SrGa₂Te₄ (Cccm), free carriers (electrons) by HSE06 with spin–orbit coupling → maximum S²σ/τ at 300 K 2.0 ×10¹⁰ W/(m K² s), maximum S²σ/τ at 600 K 5.3 ×10¹⁰ W/(m K² s), maximum S²σ/τ at 900 K 9.4 ×10¹⁰ W/(m K² s)
CaCu2Ge2 (I4/mmm), holes by r2SCAN with spin–orbit coupling (remark: The undoped crystal's own electrons and holes change the coefficient by 10 μV/K or more up to 10²¹ per cm³ at 300 K, up to 10²¹ at 600 K and up to 10²¹ at 900 K, and the second set's often at heavier doping and lower temperature too. Those values hang on the overlap, and on giving electrons and holes the same relaxation time. r2SCAN can close a real gap) → maximum S²σ/τ at 300 K 0.28 ×10¹⁰ W/(m K² s), maximum S²σ/τ at 600 K 0.95 ×10¹⁰ W/(m K² s), maximum S²σ/τ at 900 K 1.9 ×10¹⁰ W/(m K² s)
HfSnSi₂O₇ (C2), free carriers (electrons) by HSE06 with spin–orbit coupling → maximum S²σ/τ at 300 K 5.7 ×10¹⁰ W/(m K² s), maximum S²σ/τ at 600 K 15 ×10¹⁰ W/(m K² s), maximum S²σ/τ at 900 K 25 ×10¹⁰ W/(m K² s)
ordered Hg₀.₅Cd₀.₅Te (I-42d), hole carriers by HSE06 with spin–orbit coupling → maximum S²σ/τ at 300 K 5.1 ×10¹⁰ W/(m K² s), maximum S²σ/τ at 600 K 14 ×10¹⁰ W/(m K² s), maximum S²σ/τ at 900 K 28 ×10¹⁰ W/(m K² s)
YAgW₂O₈ (C2/m), free carriers (electrons) by HSE06 with spin–orbit coupling → maximum S²σ/τ at 300 K 12 ×10¹⁰ W/(m K² s), maximum S²σ/τ at 600 K 12 ×10¹⁰ W/(m K² s), maximum S²σ/τ at 900 K 12 ×10¹⁰ W/(m K² s)
LaV3O9 (P21/m), electrons by HSE06 with spin–orbit coupling → maximum S²σ/τ at 300 K 15 ×10¹⁰ W/(m K² s), maximum S²σ/τ at 600 K 21 ×10¹⁰ W/(m K² s), maximum S²σ/τ at 900 K 21 ×10¹⁰ W/(m K² s)
Cu₂HgSiS₄ (I-42m), hole carriers by HSE06 with spin–orbit coupling → maximum S²σ/τ at 300 K 21 ×10¹⁰ W/(m K² s), maximum S²σ/τ at 600 K 63 ×10¹⁰ W/(m K² s), maximum S²σ/τ at 900 K 90 ×10¹⁰ W/(m K² s)
ZnIn₄P₄S (R3m), free carriers (electrons) by HSE06 with spin–orbit coupling → maximum S²σ/τ at 300 K 1.3 ×10¹⁰ W/(m K² s), maximum S²σ/τ at 600 K 3.6 ×10¹⁰ W/(m K² s), maximum S²σ/τ at 900 K 6.5 ×10¹⁰ W/(m K² s)